Simulation summary

Formula  System  Method  Cr off-centering distance d_off [angstrom]
zincblende Ge₀.₅Si₀.₅  chromium substituting for germanium, ordered supercell, q = 0, 2 unpaired spins  r2SCAN  0.00